First-principles data

formula  space group  system  method  remark  result
wurtzite AlN  P63mc  O on N's site, in the growth that favours it most, with chemical potentials relative to the elements of -5.51 eV for O and -3.26 eV for N  r2SCAN with HSE06 band edges  not checked against measurements  formation energy in the +1 charge state with the Fermi level at the valence band maximum -2.73 eV; formation energy in the -1 charge state with the Fermi level at the valence band maximum 7.79 eV; formation energy in the -2 charge state with the Fermi level at the valence band maximum 13.82 eV; defect formation energy E^f for a mid-gap Fermi level 0.07 eV
2H-WS2  P63/mmc  bromine substituting for sulfur, under the most favourable growth conditions for the dopant, Δμ_Br = -1.08 eV and Δμ_S = -1.37 eV relative to the elemental phases  r2SCAN+rVV10 with HSE06 band edges  not converged with the cell's size; not checked against measurements  formation energy in the -1 charge state with the Fermi level at the valence band maximum 3.62 eV
monoclinic ZrO2  P21/c  Ce on Zr's site, in the growth that favours it most, with chemical potentials relative to the elements of -4.6 eV for Ce and -4.67 eV for Zr  r2SCAN with HSE06 band edges  not checked against measurements  formation energy in the +2 charge state with the Fermi level at the valence band maximum -0.09 eV; formation energy in the 0 charge state with the Fermi level at the valence band maximum 0.81 eV; formation energy in the -1 charge state with the Fermi level at the valence band maximum 4.58 eV; defect formation energy E^f for a mid-gap Fermi level 0.81 eV
sinoite (Si2ON2)  -  arsenic substituting for oxygen, under the most favourable growth conditions for the dopant, Δμ_As = 0 eV and Δμ_O = -4.5 eV relative to the elemental phases  r2SCAN with HSE06 band edges  not converged with the cell's size; an unsure finite-size correction; not checked against measurements  formation energy in the +3 charge state with the Fermi level at the valence band maximum 0.11 eV; formation energy in the +2 charge state with the Fermi level at the valence band maximum 0.53 eV
2H-WSe2  -  lithium substituting for tungsten, μi = μi(pure element) for every species  DFT-HSE06  a hybrid suits this metal reservoir poorly; not checked against measurements  formation energy in the -2 charge state with the Fermi level at the valence band maximum 4.88 eV
molybdenite (MoS2)  P63/mmc  interstitial phosphorus atom, under the most favourable growth conditions for the dopant, Δμ_P = 0 eV relative to the elemental phase  r2SCAN+rVV10 with HSE06 band edges  a lower state may be missing; not checked against measurements  formation energy in the +1 charge state with the Fermi level at the valence band maximum 3.56 eV; formation energy in the -1 charge state with the Fermi level at the valence band maximum 3.63 eV; defect formation energy E^f for a mid-gap Fermi level 2.89 eV
wurtzite CdS  P63mc  tin substituting for sulfur, under the most favourable growth conditions for the dopant, Δμ_Sn = 0 eV and Δμ_S = -1.57 eV relative to the elemental phases  r2SCAN+rVV10 with HSE06 band edges  not checked against measurements  formation energy in the +2 charge state with the Fermi level at the valence band maximum -0.03 eV; formation energy in the +1 charge state with the Fermi level at the valence band maximum 1.17 eV; formation energy in the 0 charge state with the Fermi level at the valence band maximum 2.50 eV; formation energy in the -1 charge state with the Fermi level at the valence band maximum 4.37 eV; formation energy in the -2 charge state with the Fermi level at the valence band maximum 6.81 eV
C  Fd-3m  interstitial Mo, in the growth that favours it most, with chemical potentials relative to the elements of -0.43 eV for Mo  r2SCAN with HSE06 band edges  a lower state may be missing; not converged with the cell's size; an unsure finite-size correction; not checked against measurements  formation energy in the +2 charge state with the Fermi level at the valence band maximum 19.03 eV
2H-MoSe2  P63/mmc  germanium substituting for selenium, under the most favourable growth conditions for the dopant, Δμ_Ge = 0 eV and Δμ_Se = -0.86 eV relative to the elemental phases  r2SCAN+rVV10 with HSE06 band edges  the defect may not keep this charge in a larger cell; not checked against measurements  formation energy in the +1 charge state with the Fermi level at the valence band maximum 2.66 eV
ferroelectric NbLiO3  -  nickel substituting for lithium, under the most favourable growth conditions for the dopant, Δμ_Ni = 0 eV and Δμ_Li = -2.46 eV relative to the elemental phases  r2SCAN with HSE06 band edges  not checked against measurements  formation energy in the +3 charge state with the Fermi level at the valence band maximum -6.94 eV; formation energy in the +2 charge state with the Fermi level at the valence band maximum -5.14 eV; formation energy in the +1 charge state with the Fermi level at the valence band maximum -3.35 eV; formation energy in the 0 charge state with the Fermi level at the valence band maximum 1.38 eV; formation energy in the -1 charge state with the Fermi level at the valence band maximum 5.74 eV; defect formation energy E^f for a mid-gap Fermi level -0.84 eV
tetragonal TiBaO3  P4mm  molybdenum substituting for titanium, under the most favourable growth conditions for the dopant, Δμ_Mo = 0 eV and Δμ_Ti = -3.85 eV relative to the elemental phases  r2SCAN with HSE06 band edges  the perfect host is probably unstable at 0 K; the defect may not keep this charge in a larger cell; not checked against measurements  formation energy in the -3 charge state with the Fermi level at the valence band maximum 10.40 eV
h-BN  P63/mmc  Mo on B's site, in the growth that favours it most, with chemical potentials relative to the elements of -0.05 eV for Mo and -1.64 eV for B  r2SCAN+rVV10 with HSE06 band edges  not converged with the cell's size; not checked against measurements  formation energy in the +1 charge state with the Fermi level at the valence band maximum 2.54 eV; formation energy in the 0 charge state with the Fermi level at the valence band maximum 5.45 eV; formation energy in the -1 charge state with the Fermi level at the valence band maximum 9.35 eV; formation energy in the -2 charge state with the Fermi level at the valence band maximum 14.63 eV; defect formation energy E^f for a mid-gap Fermi level 5.29 eV